Simulation summary

orthorhombic CePt (space group Cmcm)
functional: HSEsol
local spin moment on Ce: 1.00 μB